DFT results

Q: What does harmonic transition-state theory on RPBE//rev-vdW-DF2 give for EtCp–SiCl₂ bond cleavage in adsorbed cyclo[C(CH₂CH₃)(SiCl₂)CHCHCHCH] on Si-terminated NiSi₂(111) (both fragments adsorbed)?
A: The log₁₀ of the forward rate constant kf (s⁻¹) at 200 °C is -1.4, the log₁₀ of the forward rate constant kf (s⁻¹) at 300 °C is 1.2, the log₁₀ of the forward rate constant kf (s⁻¹) at 400 °C is 3.1 and the log₁₀(k_−1/s⁻¹), reverse step, per site with θ = 1 for each reacting adsorbate, T = 300 °C is -3.9.

Task: estimate the harmonic transition-state theory on rev-vdW-DF2 result for the reaction hfac* + O* → CF3C(O)CC(CF3)O* + OH* on Cu(111) (hfac: hexafluoroacetylacetonate) (remark: this method missed its lab check on barriers).
Answer: common logarithm of the rate constant of the forward reaction in s⁻¹ per site, at 200 °C and unit coverages 6.3, common logarithm of the rate constant of the forward reaction in s⁻¹ per site, at 300 °C and unit coverages 7.3, common logarithm of the rate constant of the forward reaction in s⁻¹ per site, at 400 °C and unit coverages 8.1 and log₁₀(k_−1/s⁻¹), reverse step, per site with θ = 1 for each reacting adsorbate, T = 300 °C 5.8

Task: estimate the harmonic transition-state theory on r2SCAN+rVV10//rev-vdW-DF2 result for the surface reaction CH₂CH₂OH* + O* ⟶ CHCH₂OH* + OH* on the Ru(0001) slab (remark: the same calculation in rev-vdW-DF2 missed its lab check on barriers).
Answer: common logarithm of the rate constant of the forward reaction in s⁻¹ per site, at 200 °C and unit coverages -1.6, common logarithm of the rate constant of the forward reaction in s⁻¹ per site, at 300 °C and unit coverages 1.0, common logarithm of the rate constant of the forward reaction in s⁻¹ per site, at 400 °C and unit coverages 2.9 and log₁₀(k_−1/s⁻¹), reverse step, per site with θ = 1 for each reacting adsorbate, T = 300 °C 4.5

Task: estimate the harmonic transition-state theory on r2SCAN+rVV10//rev-vdW-DF2 result for the reaction (Cp)* → CHCHCHCHCH* on Ni/Si-terminated NiSi(010) (axes b < a < c) (remark: the same calculation in rev-vdW-DF2 missed its lab check on barriers; the barrier may be too low, as DFT didn't follow the whole path).
Answer: log₁₀ of the forward rate constant kf (s⁻¹) at 200 °C -0.2, log₁₀ of the forward rate constant kf (s⁻¹) at 300 °C 2.1 and log₁₀ of the forward rate constant kf (s⁻¹) at 400 °C 3.8

Task: estimate the harmonic transition-state theory on rev-vdW-DF2 result for the reaction acac* → CH3C(O)CHC(CH2)O* + H* on Al/Sc-terminated Al3Sc(111) (acac: acetylacetonate) (remark: this method missed its lab check on barriers).
Answer: log₁₀ of the forward rate constant kf (s⁻¹) at 200 °C 5.8, log₁₀ of the forward rate constant kf (s⁻¹) at 300 °C 7.0, log₁₀ of the forward rate constant kf (s⁻¹) at 400 °C 7.8 and log₁₀(k_−1/s⁻¹), reverse step, per site with θ = 1 for each reacting adsorbate, T = 300 °C 5.6

Task: estimate the harmonic transition-state theory on r2SCAN+rVV10//rev-vdW-DF2 result for the elementary step PH₂* → PH* + H* on the Si-terminated (011) surface of PtSi (axes b < a < c) (remark: the same calculation in rev-vdW-DF2 missed its lab check on barriers; the barrier may be too low, as DFT didn't follow the whole path).
Answer: log₁₀ of the forward rate constant kf (s⁻¹) at 200 °C 2.8, log₁₀ of the forward rate constant kf (s⁻¹) at 300 °C 4.5, log₁₀ of the forward rate constant kf (s⁻¹) at 400 °C 5.6 and log₁₀(k_−1/s⁻¹), reverse step, per site with θ = 1 for each reacting adsorbate, T = 300 °C 2.5

Task: estimate the harmonic transition-state theory on rev-vdW-DF2 result for the surface reaction CHC* + O* ⟶ C2* + OH* on the Ir(211) slab (remark: this method missed its lab check on barriers).
Answer: common logarithm of the rate constant of the forward reaction in s⁻¹ per site, at 200 °C and unit coverages -10.3, common logarithm of the rate constant of the forward reaction in s⁻¹ per site, at 300 °C and unit coverages -6.2, common logarithm of the rate constant of the forward reaction in s⁻¹ per site, at 400 °C and unit coverages -3.3 and log₁₀(k_−1/s⁻¹), reverse step, per site with θ = 1 for each reacting adsorbate, T = 300 °C -2.2

Q: What does harmonic transition-state theory on rev-vdW-DF2 give for the reaction Ru(CH3C(CH)C(CH2)CH3)* → Ru* + CH3C(CH)C(CH2)CH3* on Ru/Si-terminated CsCl-type RuSi(110) (remark: this method missed its lab check on barriers; a much lower path may exist; an earlier saddle may be higher; only an estimate, as no saddle converged)?
A: The log₁₀ of the forward rate constant kf (s⁻¹) at 200 °C is -6.6, the log₁₀ of the forward rate constant kf (s⁻¹) at 300 °C is -3.3, the log₁₀ of the forward rate constant kf (s⁻¹) at 400 °C is -1.0 and the log₁₀(k_−1/s⁻¹), reverse step, per site with θ = 1 for each reacting adsorbate, T = 300 °C is 6.1.

Task: estimate the harmonic transition-state theory on RPBE//rev-vdW-DF2 result for W–O bond cleavage in adsorbed WO on W(110), leaving W* and O*.
Answer: log₁₀ of the forward rate constant kf (s⁻¹) at 200 °C 2.5, log₁₀ of the forward rate constant kf (s⁻¹) at 300 °C 4.3, log₁₀ of the forward rate constant kf (s⁻¹) at 400 °C 5.5 and log₁₀(k_−1/s⁻¹), reverse step, per site with θ = 1 for each reacting adsorbate, T = 300 °C 0.3

Q: What does harmonic transition-state theory on RPBE//rev-vdW-DF2 give for the reaction of adsorbed cyclo[CH(O)CHCHCHCHCH] with adsorbed O to adsorbed cyclo[CCHCH(O)CHCHCH] and OH on Rh(211) (remark: a lower minimum lies just before the saddle)?
A: The common logarithm of the rate constant of the forward reaction in s⁻¹ per site, at 200 °C and unit coverages is 0.8, the common logarithm of the rate constant of the forward reaction in s⁻¹ per site, at 300 °C and unit coverages is 2.9 and the common logarithm of the rate constant of the forward reaction in s⁻¹ per site, at 400 °C and unit coverages is 4.4.

Task: estimate the harmonic transition-state theory on optB88-vdW//rev-vdW-DF2 result for the reaction Al(Me-amd)Cl* → Al(Me-amd)* + Cl* on Al-terminated RuAl(100) (Me-amd: N,N'-dimethylacetamidinate) (remark: the same calculation in rev-vdW-DF2 missed its lab check on barriers).
Answer: log₁₀ of the forward rate constant kf (s⁻¹) at 200 °C 7.0, log₁₀ of the forward rate constant kf (s⁻¹) at 300 °C 8.2, log₁₀ of the forward rate constant kf (s⁻¹) at 400 °C 9.0 and log₁₀(k_−1/s⁻¹), reverse step, per site with θ = 1 for each reacting adsorbate, T = 300 °C 9.4

Q: What does harmonic transition-state theory on r2SCAN+rVV10//rev-vdW-DF2 give for the reaction CN* → C* + N* on N/Ti-terminated TiN(100) (remark: the same calculation in rev-vdW-DF2 missed its lab check on barriers; a much lower path may exist)?
A: The log₁₀ of the forward rate constant kf (s⁻¹) at 200 °C is -25.7, the log₁₀ of the forward rate constant kf (s⁻¹) at 300 °C is -19.1, the log₁₀ of the forward rate constant kf (s⁻¹) at 400 °C is -14.5 and the log₁₀(k_−1/s⁻¹), reverse step, per site with θ = 1 for each reacting adsorbate, T = 300 °C is 6.2.

Q: What does harmonic transition-state theory on r2SCAN+rVV10//rev-vdW-DF2 give for Al(N(CH₃)₂)2I* decomposition to Al(N(CH₃)₂)I* and N(CH₃)₂* on the Al-terminated (110) surface of Al₃Ta (remark: the same calculation in rev-vdW-DF2 missed its lab check on barriers)?
A: The log₁₀ of the forward rate constant kf (s⁻¹) at 200 °C is 2.5, the log₁₀ of the forward rate constant kf (s⁻¹) at 300 °C is 4.4, the log₁₀ of the forward rate constant kf (s⁻¹) at 400 °C is 5.7, the log₁₀(k_−1/s⁻¹), reverse step, per site with θ = 1 for each reacting adsorbate, T = 300 °C is 6.7 and the log10 of the fraction of gas-phase collisions with the surface that lead to reaction at 300 °C is 0.0.

Task: estimate the harmonic transition-state theory on r2SCAN+rVV10//rev-vdW-DF2 result for the surface reaction BC(ads) → B(ads) + C(ads) on Mo(321) (remark: the same calculation in rev-vdW-DF2 missed its lab check on barriers; only an estimate, as no saddle converged).
Answer: log₁₀ of the forward rate constant kf (s⁻¹) at 200 °C 3.5, log₁₀ of the forward rate constant kf (s⁻¹) at 300 °C 5.2, log₁₀ of the forward rate constant kf (s⁻¹) at 400 °C 6.4 and log₁₀(k_−1/s⁻¹), reverse step, per site with θ = 1 for each reacting adsorbate, T = 300 °C 9.5

Q: What does harmonic transition-state theory on RPBE//rev-vdW-DF2 give for the reaction MoONCl2* → MoONCl* + Cl* on Mo/N-terminated β-Mo2N(001)?
A: The log₁₀ of the forward rate constant kf (s⁻¹) at 200 °C is 11.4, the log₁₀ of the forward rate constant kf (s⁻¹) at 300 °C is 11.6, the log₁₀ of the forward rate constant kf (s⁻¹) at 400 °C is 11.8 and the log₁₀(k_−1/s⁻¹), reverse step, per site with θ = 1 for each reacting adsorbate, T = 300 °C is 9.7.

Task: estimate the harmonic transition-state theory on RPBE//rev-vdW-DF2 result for the elementary step H₂* + F* → HF* + H* on tetragonal MoSi₂(112) with Si termination.
Answer: common logarithm of the rate constant of the forward reaction in s⁻¹ per site, at 200 °C and unit coverages -9.2, common logarithm of the rate constant of the forward reaction in s⁻¹ per site, at 300 °C and unit coverages -6.0, common logarithm of the rate constant of the forward reaction in s⁻¹ per site, at 400 °C and unit coverages -3.8 and log₁₀(k_−1/s⁻¹), reverse step, per site with θ = 1 for each reacting adsorbate, T = 300 °C 4.6

Task: estimate the harmonic transition-state theory on r2SCAN+rVV10//rev-vdW-DF2 result for the surface dissociation step CH₃N(CH₃)CH₂CHN(CH₃)CH₃* + * → CH₃N(CH₃)CH₂CHN(CH₂)CH₃* + H* on Al/Co-terminated CoAl(110) (remark: the same calculation in rev-vdW-DF2 missed its lab check on barriers; the slab's lower magnetic state isn't used).
Answer: log₁₀ of the forward rate constant kf (s⁻¹) at 200 °C 9.6, log₁₀ of the forward rate constant kf (s⁻¹) at 300 °C 10.2, log₁₀ of the forward rate constant kf (s⁻¹) at 400 °C 10.7 and log₁₀(k_−1/s⁻¹), reverse step, per site with θ = 1 for each reacting adsorbate, T = 300 °C 4.6

Q: What does harmonic transition-state theory on optB88-vdW//rev-vdW-DF2 give for the reaction CH2NH* → CH2* + NH* on Si/Ti-terminated C54-TiSi2(131) (axes a < b < c) (remark: the same calculation in rev-vdW-DF2 missed its lab check on barriers)?
A: The log₁₀ of the forward rate constant kf (s⁻¹) at 200 °C is 3.4, the log₁₀ of the forward rate constant kf (s⁻¹) at 300 °C is 5.3, the log₁₀ of the forward rate constant kf (s⁻¹) at 400 °C is 6.7, the log₁₀(k_−1/s⁻¹), reverse step, per site with θ = 1 for each reacting adsorbate, T = 300 °C is -5.5 and the log10 of the fraction of gas-phase collisions with the surface that lead to reaction at 300 °C is 0.0.

Task: estimate the harmonic transition-state theory on optB88-vdW//rev-vdW-DF2 result for the reaction Al(N(CH3)2)I2* → Al(N(CH3)2)I* + I* on Al-terminated θ-CuAl2(001) (remark: the same calculation in rev-vdW-DF2 missed its lab check on barriers).
Answer: log₁₀ of the forward rate constant kf (s⁻¹) at 200 °C 11.7, log₁₀ of the forward rate constant kf (s⁻¹) at 300 °C 11.8, log₁₀ of the forward rate constant kf (s⁻¹) at 400 °C 11.9, log₁₀(k_−1/s⁻¹), reverse step, per site with θ = 1 for each reacting adsorbate, T = 300 °C 10.2 and log10 of the fraction of gas-phase collisions with the surface that lead to reaction at 300 °C 0.0

Q: What does harmonic transition-state theory on RPBE//rev-vdW-DF2 give for the reaction SiCl₂CH₃(a) → SiClCH₃(a) + Cl(a) on δ-Ni₂Si(100), Ni termination, b < a < c axis convention?
A: The log₁₀ of the forward rate constant kf (s⁻¹) at 200 °C is 9.9, the log₁₀ of the forward rate constant kf (s⁻¹) at 300 °C is 10.4, the log₁₀ of the forward rate constant kf (s⁻¹) at 400 °C is 10.7 and the log₁₀(k_−1/s⁻¹), reverse step, per site with θ = 1 for each reacting adsorbate, T = 300 °C is 9.9.

Q: What does harmonic transition-state theory on r2SCAN+rVV10//rev-vdW-DF2 give for the reaction Co(acac)3* → Co(acac)2* + acac* on Si-terminated CoSi2(111) (acac: acetylacetonate) (remark: the same calculation in rev-vdW-DF2 missed its lab check on barriers; DFT didn't follow the whole path)?
A: The log₁₀ of the forward rate constant kf (s⁻¹) at 200 °C is 3.2, the log₁₀ of the forward rate constant kf (s⁻¹) at 300 °C is 5.1, the log₁₀ of the forward rate constant kf (s⁻¹) at 400 °C is 6.4, the log₁₀(k_−1/s⁻¹), reverse step, per site with θ = 1 for each reacting adsorbate, T = 300 °C is -7.8 and the log10 of the fraction of gas-phase collisions with the surface that lead to reaction at 300 °C is -5.0.

Task: estimate the harmonic transition-state theory on rev-vdW-DF2 result for the surface step Ni(CH₂CHCH)(ads) → Ni(ads) + CH₂CHCH(ads) on NiAl(110) with mixed Al/Ni termination (remark: this method missed its lab check on barriers).
Answer: log₁₀ of the forward rate constant kf (s⁻¹) at 200 °C 3.6, log₁₀ of the forward rate constant kf (s⁻¹) at 300 °C 5.2, log₁₀ of the forward rate constant kf (s⁻¹) at 400 °C 6.4 and log₁₀(k_−1/s⁻¹), reverse step, per site with θ = 1 for each reacting adsorbate, T = 300 °C 9.7

Q: What does harmonic transition-state theory on rev-vdW-DF2 give for the formation of TiCpCl2* + AlH₃Cl* from TiCpCl3* + AlH₃* on the Al-terminated Al₃Ti(110) slab (remark: this method missed its lab check on barriers; only an estimate, as no saddle converged)?
A: The common logarithm of the rate constant of the forward reaction in s⁻¹ per site, at 200 °C and unit coverages is 7.0, the common logarithm of the rate constant of the forward reaction in s⁻¹ per site, at 300 °C and unit coverages is 7.9, the common logarithm of the rate constant of the forward reaction in s⁻¹ per site, at 400 °C and unit coverages is 8.6 and the log₁₀(k_−1/s⁻¹), reverse step, per site with θ = 1 for each reacting adsorbate, T = 300 °C is -0.2.